First-principles data

- ordered Ba0.75Ca0.25MgPH in I4mm: vdW-DF3-opt2 (remark: doubtful: it includes the strain energy of another functional's geometry) formation enthalpy -0.86 eV per atom
- CaRhCoP2 in I-4m2, neutral antisite Co on the Rh sublattice (Co_Rh), calculated in a cell of 25 atoms: GGA-PBEsol density of states N(E) averaged over approximately E_F ± 0.4 eV 0.611 states/eV per atom, spin polarization near E_F 7.91 %, net μ_spin per cell 3.778 μB, maximum local spin moment 0.629 μB
- Sr3Rh4Zn2, (001)-oriented film, thickness ≈ 8 Å, indices referred to the ordered cell, Ir substituted for the outermost Rh: r²SCAN spin polarization near E_F -34.53 %, maximum local spin moment 0.438 μB
- In5Ga3P4As4 in R3m, Sb substituting for P (site 3 of 4), 1 in 12: r²SCAN substitution energy E_sub 0.82 eV
- ZrSnTe3S, free-standing 2D crystal: r²SCAN density of states N(E) averaged over approximately E_F ± 0.4 eV 0.224 states/eV per atom
- SnSeTe in C2/m, (100) surface, 11.6 Å film: GGA-PBEsol γ_surf 0.11 J/m²
- ScCr2Te4 in C2/m, (0 0 1)-oriented surface, 18.4 Å slab: HSE06 net magnetic moment μ 1.00 μ_B/atom
- KYIn2Cl6 in R3, neutral In vacancy (V_In) (site 2 of 2), relative to the pure elements, supercell of 30 atoms: HSE06 (remark: doubtful: it includes the strain energy of another functional's geometry) E_f 1.15 eV
- La3YSb3Bi in Immm: r²SCAN Y–neighbour distance averaged over the 6 closest atoms 3.228 Å
- HfZr2TiN4 in P3m1, Ta substituting for Zr (site 2 of 2), 1 in 8: r²SCAN density of states N(E) averaged over approximately E_F ± 0.4 eV 0.296 states/eV per atom
- InAl5As6 in C2, Ga-for-In substitution (Ga_In), 1-in-4 replacement: LDA calculated max. energy gap near E_F 1.365 eV, calculated E_LUMO − E_HOMO 1.365 eV
- MnNiGe in Pnma, (0 0 1)-oriented surface, 3.5 Å slab: PET-OMat-S (machine-learned potential) γ_surf 1.52 J/m²